{"formula": "Si: the Si(001) surface with 1 Cl, 3 Ge and 2 Si added, structure b0c25b", "xc": "PBEsol", "E − E_initial [eV]": -1.05}